First-principles data

Ni substituting for one Co atom at a depth of 0.2 Å in Al/Co-terminated CoAl(110)
functional: rev-vdW-DF2
height h of Ni above the top atoms of the bare surface: -0.19 Å
Ni displacement from the ideal lattice site: 0.02 Å
shortest Ni–Al distance: 2.41 Å
shortest Ni–Co distance: 2.79 Å
partial charge on Ni from Bader analysis: -1.48 e
largest shift in a host atom's position: 0.03 Å

Ni in place of one Mo atom in the top plane of the Mo(110) surface
functional: rev-vdW-DF2
height h of Ni above the top atoms of the bare surface: -0.18 Å
Ni displacement from the ideal lattice site: 0.18 Å
shortest Ni–Mo distance: 2.55 Å
partial charge on Ni from Bader analysis: -0.49 e
largest shift in a host atom's position: 0.05 Å

stepped Ru(10-15) with one Ru atom at a depth of 0.8 Å replaced by Ni
functional: rev-vdW-DF2
height h of Ni above the top atoms of the bare surface: -0.77 Å
Ni displacement from the ideal lattice site: 0.04 Å
shortest Ni–Ru distance: 2.57 Å
partial charge on Ni from Bader analysis: -0.01 e
largest shift in a host atom's position: 0.05 Å

one Ni-for-Si substitution 2.5 Å deep in tetragonal MoSi$_{2}$(112) with Si termination
functional: rev-vdW-DF2
height h of Ni above the top atoms of the bare surface: -2.38 Å
Ni displacement from the ideal lattice site: 0.13 Å
shortest Ni–Si distance: 2.29 Å
shortest Ni–Mo distance: 2.67 Å
partial charge on Ni from Bader analysis: -0.35 e
largest shift in a host atom's position: 0.20 Å